{"compound": "Ti3Co2", "space_group": "P4/mmm", "system": "(110) surface, 4.2 Å film", "method": "r2SCAN+rVV10", "remark": "doubtful", "electron work function [eV]": 4.2}
{"compound": "CaMgGa2 intermetallic", "space_group": "Fm-3m, #225", "system": "(110)-oriented surface, 9.8 Å thick film", "method": "r²SCAN", "remark": "doubtful", "electron work function [eV]": 3.3}
{"compound": "VPtB", "space_group": "Cmcm", "system": "(001) surface, 7.3 Å film", "method": "HSE06", "electron work function [eV]": 4.6}
{"compound": "MgAg8In2", "space_group": "C2/m", "system": "(001) surface, 12.6 Å film", "method": "LDA", "electron work function [eV]": 4.2}
{"compound": "Co8Ga", "space_group": "I4/mmm", "system": "(001) surface, 5.2 Å film", "method": "r²SCAN", "electron work function [eV]": 4.4}
{"compound": "HfZr2NbN4 (hafnium zirconium niobium nitride)", "space_group": "R3m, #160", "system": "(11-20)-oriented surface, 4.8 Å thick film", "method": "r²SCAN", "electron work function [eV]": 3.3}
{"compound": "Y3Pd3Ag2 intermetallic", "space_group": "P63/mcm, #193", "system": "(10-11)-oriented surface, 8.8 Å thick film", "method": "HSE06", "electron work function [eV]": 3.5}
{"compound": "LaNiCuSi2 (lanthanum nickel copper silicide)", "space_group": "P4/nmm, #129", "system": "(100)-oriented surface, 8.2 Å thick film", "method": "PBEsol", "electron work function [eV]": 3.9}
{"compound": "Rh2Pt3 intermetallic", "space_group": "I4/mmm, #139", "system": "(001)-oriented surface, 9.7 Å thick film", "method": "r²SCAN", "electron work function [eV]": 5.6}
{"compound": "Pt2CuIn4", "space_group": "R-3m", "system": "(10-11) surface, 3.7 Å film", "method": "r2SCAN+SOC", "electron work function [eV]": 4.0}
{"compound": "Co2AuCu3Sn6 intermetallic", "space_group": "P312, #149", "system": "(11-20)-oriented surface, 10.6 Å thick film", "method": "PBEsol", "electron work function [eV]": 4.4}
{"compound": "Ta3Mo4 intermetallic", "space_group": "R-3m, #166", "system": "(0001)-oriented surface, 13.0 Å thick film", "method": "N12", "electron work function [eV]": 3.6}
{"compound": "HfTiMnRh intermetallic", "system": "(110)-cut slab, ~9 Å thick, outermost Mn replaced by Re", "method": "r²SCAN", "remark": "doubtful: a missing or small moment may come from starting with too little spin, or none", "electron work function [eV]": 4.6}
{"compound": "LaPtPdIn intermetallic", "space_group": "P-6m2, #187", "system": "(11-20)-oriented surface, 11.5 Å thick film", "method": "HSE03", "electron work function [eV]": 3.5}
{"compound": "Ti2SnN (titanium tin nitride)", "space_group": "P63/mmc, #194", "system": "(11-20)-oriented surface, 6.3 Å thick film", "method": "r²SCAN", "electron work function [eV]": 3.9}
{"compound": "MgNiP (magnesium nickel phosphide)", "space_group": "P4/nmm, #129", "system": "(100)-oriented surface, 9.4 Å thick film", "method": "r2SCAN+rVV10", "electron work function [eV]": 4.2}